Calculated properties

gas-phase conversion of Al(CH₃)₂Cl to Al(CH₃S)(CH₃)Cl via protonolysis by CH₃SH with release of CH₄; ωB97M-V//ωB97X-D3(BJ); ΔrH(298 K): -102.3 kJ mol⁻¹; Gibbs free energy of reaction at 100 °C and 1 bar: -90.4 kJ mol⁻¹; Gibbs free energy of reaction at 200 °C and 1 bar: -86.9 kJ mol⁻¹; Gibbs free energy of reaction at 300 °C and 1 bar: -83.1 kJ mol⁻¹; Gibbs free energy of reaction at 400 °C and 1 bar: -79.3 kJ mol⁻¹
protonolysis reaction Al(CH₃)₂Cl + CH₃C(O)OH → Al(CH₃C(O)O)(CH₃)₂ + HCl in the gas phase; PW6B95-D3(BJ)//ωB97X-D3(BJ); ΔrH(298 K): -47.8 kJ mol⁻¹
abstraction reaction Ta(CH₃)₃Cl₂ + CH₃ → Ta(CH₃)₃Cl + CH₃Cl in the gas phase; ωB97M-V//ωB97X-D3(BJ) (remark: this method missed its lab check on transition metals' reaction enthalpies; strong spin-orbit coupling is left out); ΔrH(298 K): 62.8 kJ mol⁻¹; Gibbs free energy of reaction at 100 °C and 1 bar: 49.0 kJ mol⁻¹; Gibbs free energy of reaction at 200 °C and 1 bar: 45.1 kJ mol⁻¹; Gibbs free energy of reaction at 300 °C and 1 bar: 41.3 kJ mol⁻¹; Gibbs free energy of reaction at 400 °C and 1 bar: 37.5 kJ mol⁻¹
the gas-phase protolysis SiH2IOH + H2O → SiH2(OH)2 + HI; r2SCAN-D4//ωB97X-D3(BJ); ΔrH(298 K): -24.9 kJ mol⁻¹
formation of Hf(SiHClI)I₃ from HfI₄ and SiHCl via gas-phase insertion; CCSD(T)//ωB97X-D3(BJ) (remark: the same calculation in ωB97M-V missed its lab check on transition metals' reaction enthalpies; the bond is only partly broken in the product); ΔrH(298 K): -105.0 kJ mol⁻¹
gas-phase oxidative addition NbHCp2 + CH3OH → NbH2(CH3O)Cp2; PBE0-D3(BJ)//ωB97X-D3(BJ) (remark: the same calculation in ωB97M-V missed its lab check on transition metals' reaction enthalpies; the path may end in a higher isomer of the product); ΔrH(298 K): -85.7 kJ mol⁻¹
abstraction reaction Al(C₂H₅)₃ + NH₂ → Al(C₂H₄)(C₂H₅)₂ + NH₃ in the gas phase; r2SCAN-D4//ωB97X-D3(BJ); ΔrH(298 K): -90.3 kJ mol⁻¹
gas-phase formation of InH₃ and BH₂CH₃ from InH₂(CH₃) and BH₃ via ligand exchange; r2SCAN-D4//ωB97X-D3(BJ) (remark: not checked against measurements); ΔrH(298 K): -39.8 kJ mol⁻¹
gas-phase reaction Mo(CO)5 + Si(NH2)(OSiH3)3 → MoH(NHSi(OSiH3)3)(CO)5, second reactant: a molecular model of an amino group on oxide; surface modeled: silicon oxynitride; PBE0-D3(BJ)//ωB97X-D3(BJ) (remark: not checked against measurements; the pair has a much lower bound form, so the molecule may stay on the site instead; the path may end in a higher isomer of the product); ΔrH(298 K): 23.9 kJ mol⁻¹